Calculated properties

* AgAu3Al4O8 (R-3m): BLYP+D3(BJ) Θ_D (elastic) 386.9 K
* cubic perovskite TlMnCl3 (Pm-3m): EV93 (remark: doubtful) conduction-band effective mass 2.55 m₀
* CGa4I6O (R3m), at a pressure of 1 GPa: HSE06+D3 theoretical bandgap 2.17 eV
* ScRhCoSi2 (F222): BEEF-vdW (remark: doubtful: it includes the strain energy of another functional's geometry) total energy with respect to the I-4m2-ordered phase -6.823 meV per atom
* ZrCrSi4C6 (Pmm2), under uniaxial strain of -2% in the [001] direction: r²SCAN longest center-to-vertex distance in the Cr coordination polyhedron 1.959 Å, strain averaged over the two transverse directions 0.636 %
* Ruddlesden-Popper Sr2SnO4 (I4/mmm), at 3 GPa: MVS conduction-band effective mass 0.37 m₀
* InAl4As4Sb (I-4m2), at a pressure of 8 GPa: LAK optical transition energy (median) 4.963 eV
* Mg2SnTe4 (I-42m): PBEsol V/N 35.1 Å^3/atom